non-crystalline In–Ga–Zn oxide with [In]:[Ga]:[Zn] = 2:1:3, O atom (neighbours Zn at 1.91 Å (which has 4 O), Zn at 1.97 Å (4 O), Zn at 2.01 Å (4 O), Ga at 2.15 Å (5 O); 2.49 Å from the defect) at interstitial H (charge 0; as H on metal; nearest metals Zn at 1.7 Å, In at 2.0 Å, Zn at 2.8 Å, Zn at 2.9 Å and Zn at 3.0 Å); DFT-r2SCAN (remark: a learned potential made the glass; the structure isn't a minimum in HSE06; this form is never the stable one in HSE06); atomic s spin population ρ_s in the PAW sphere 0.002 electrons; p contribution to the atom's net spin in its projector augmented-wave (PAW) sphere 0.084 electrons
an O vacancy near the interface of amorphous HfO2 on amorphous In3GaZn2O8, 5.5 Å into the amorphous In3GaZn2O8 from interface 2, at a site bonded to 1 Ga + 1 In + 1 Zn; DFT-r2SCAN (remark: one site in one model; a nearby site is lower; a lower state of another sort isn't counted; not converged with the cell's size; a lower structure may be missing; the same calculation in HSE06 missed its lab check); Hubbard U of the defect level, U_eff, with q = +1 as the middle charge state -0.44 eV
gas-phase electron-impact dissociative ionization SiH2(NiPr2) + e⁻ → H⁺ + SiH(NiPr2) + 2e⁻; r²SCAN-D4//ωB97X-D3(BJ) (remark: not checked against measurements); E_th (thermochemical, 0 K) 15.94 eV
dissociative attachment process e + ZnBrI → I + ZnBr⁻ in the gas phase; B2GP-PLYP-D3(BJ)//ωB97X-D3(BJ) (remark: not checked against measurements); E_th (thermochemical, 0 K) 1.01 eV
Ti2CN (I41/amd), Ru migration by the vacancy mechanism, an ordered alloy, on Ti's site, paired with a vacancy of Ti; DFT-r2SCAN; q_Bader(Ru) at the transition state 0.77 e; Ru magnetic moment at the saddle point 0.0 Bohr magnetons; relaxation volume ΔV_rel at the transition state 4.7 Å3; nearest ruthenium-carbon distance at the transition state 2.03 angstrom; nearest ruthenium-nitrogen distance at the transition state 2.08 angstrom; nearest ruthenium-titanium distance at the transition state 2.48 angstrom
bare, unpassivated amorphous InGaZnO4, N atom (bonded to 2 C and Ti; one of 2 alike) of intact adsorbed Ti(NMe2)4, coverage 0.86 per nm²; HSE06 ΔSCF on r²SCAN+rVV10 geometries (remark: its lab check passed, but had no case like this; one small patch, and a learned potential made the glass; at best metastable, as a reacted form is lower); nitrogen 1s ionisation energy referred to the adsorbate-free surface's vacuum level after calibration against a single measured line 403.51 eV
borophosphosilicate glass with three B and two P to 14 Si (modelled as Si28B6P4O75), reaction Si-O + H2 → Si-H + H-O of one molecule with one Si-O bond, at one 1.6 Å bond picked for a low transition state, with the attacked Si bonded to 4 O, and the leaving O to 2 Si at an angle of 149° to the bond; r²SCAN+rVV10 (remark: the glass is a bond-switching model; other bonds change too; a higher saddle may lie on the way); zero-point energy correction to the transition-state energy relative to the free gas and the empty glass 0.19 eV
gas-phase reaction RuCpEt(CO)2 → RuCpEt(CO) + CO; a collision-limit estimate on ωB97M(2)//PBE0-D3(BJ) (remark: not checked against measurements); upper limit of log10 k∞ (k∞ in s⁻¹) at 200 °C 2.0; upper limit of log10 k∞ (k∞ in s⁻¹) at 300 °C 4.7; upper limit of log10 k∞ (k∞ in s⁻¹) at 400 °C 6.7
bare monoclinic HfO2(-111), N atom (bonded to 2 C and Hf, and to Hf of the surface; N-C 1.47 Å, N-Hf 2.28 Å, N-surface Hf 2.29 Å) of intact adsorbed HfCp(NMe2)3, coverage 0.76 per nm²; r²SCAN ΔSCF on r²SCAN+rVV10 geometries (remark: its lab check passed, but had no case like this); nitrogen 1s ionisation energy referred to the adsorbate-free surface's vacuum level after calibration against a single measured line 402.93 eV
cluster of 3 Pt atoms on the clean β-Mo2N(001) surface, lowest form found, unreacted with the surface; RPBE (remark: the same calculation in r2SCAN+rVV10 missed its lab check; rests on an intact structure that is metastable against reacting with the surface; the flat form isn't level); energy released per atom when isolated adatoms aggregate into the cluster (positive if exothermic) -0.29 eV; dissociation energy for loss of one atom as an isolated adatom 0.68 eV; formation energy per atom relative to the bulk metal -0.01 eV; average energy per atom needed to remove all atoms of the cluster from the surface to vacuum as free atoms 4.84 eV
non-crystalline In–Ga–Zn oxide with [In]:[Ga]:[Zn] = 3:2:1, O atom (bonded to 4 In at 2.10 to 2.26 Å), defect-free, quenched sample 2; DFT-r2SCAN (remark: such values missed their lab check; a learned potential made the glass); ¹⁷O quadrupole coupling constant (C_Q) 2.67 MHz; η (EFG) 0.40
α-cristobalite SiO2(101) with 4.9 single silanols per nm², N atom (in C2H8NSi; bonded to H, C and Si; accepting an H bond from O, donating an H bond to O) of the adsorbed product of the step O-SiH2(NEt2)* → O-SiH2(NHEt)* + CH2=CH2 (earlier: SiH2(NEt2)2 binds at O-H and loses NEt2 as HNEt2), coverage 0.61 per nm²; r²SCAN ΔSCF on r²SCAN+rVV10 geometries (remark: not checked against measurements; the product may have lower forms); core-level N 1s binding-energy shift (relative to N bonded to 2 C and Si in gaseous SiH2(NEt2)2) 0.84 eV; initial-state part of the N 1s shift (relative to N bonded to 2 C and Si in gaseous SiH2(NEt2)2) 1.13 eV; final-state (screening) part of the N 1s shift (relative to N bonded to 2 C and Si in gaseous SiH2(NEt2)2) -0.29 eV